First-principles data

formula & case & functional & remark & Ga 1s binding energy shift in the initial-state approximation, relative to the Ga mean in the pristine film [eV] & initial-state Ga 1s core-level binding energy shift relative to the same atom in the defect-free structure [eV] \\
\hline
In-Ga-Zn oxide (amorphous, 1:1:4 metal atomic ratio) & Ga atom (bonded to 4 O; 3.96 Å from the defect) at an O vacancy holding one H (charge -1; as H on metal; the missing O was bonded to 1 Ga and 2 Zn; nearest metals Ga at 1.9 Å, Zn at 2.0 Å, Zn at 2.5 Å, Zn at 3.5 Å and Zn at 3.6 Å) & DFT-r2SCAN & not checked against measurements; a learned potential made the glass; metals trap two of the electrons, and in HSE06 such forms are almost never as stable as charge +1; includes a lasting rearrangement of the glass; without the cell's charged background, about 0.2 eV higher per unit of positive charge; with the core hole its sign may differ & -0.17 & 0.10 \\